Calculated properties

W [Im-3m], ordered alloy with Sn on 1 of 16 W sites, neutral W15Sn cell of symmetry Pm-3m, in tension along [100], other stresses relaxed / r²SCAN / d(W–W) (most elongated W–W bond, tensile strain ε = 12.5%): 3.705 angstrom / d(W–W) (most elongated W–W bond, tensile strain ε = 15%): 3.799 angstrom / d(W–W) (most elongated W–W bond, tensile strain ε = 17.5%): 3.894 angstrom / d(W–W) (most elongated W–W bond, tensile strain ε = 20%): 3.938 angstrom